Compound & Symmetry & Case & Method & Remark & Defect formation enthalpy ΔH$_{f}$ [eV] \\
\hline
CaPd2Ge2 & I4/mmm & neutral Ge vacancy, Ge-rich & r2SCAN & - & 1.79 \\
spinel Y$_{2}$ZnSe$_{4}$ & - & neutral Y vacancy, Y-rich & r2SCAN+rVV10 & - & 8.52 \\
manganese niobium selenide (MnNb$_{3}$Se$_{6}$) & P6$_{3}$22 & neutral Se vacancy, Se-rich & r2SCAN & - & 3.43 \\
Ti3GeC2 & P63/mmc & neutral Ti vacancy, site 4f at 1/3 2/3 0.13, Ti-rich & r2SCAN & - & 4.80 \\
tungsten nickel phosphide (WNiP) & P$\bar{6}$2m & neutral W vacancy, W-rich & r2SCAN & - & -0.73 \\
Ni$_{2}$GeSi & Pmn2$_{1}$ & neutral Si vacancy, Si-rich & r2SCAN & - & 1.80 \\
Fe2Al3Si & Fd-3m & neutral Al vacancy, Al-rich & r2SCAN & ends as Fe on Al's site beside a vacancy of Fe & 1.08 \\
aluminum titanium oxide (Al$_{4}$TiO$_{8}$) & C2/m & neutral O vacancy, site 4i at 0.36 0 0.54, O-rich & r2SCAN & - & 5.86 \\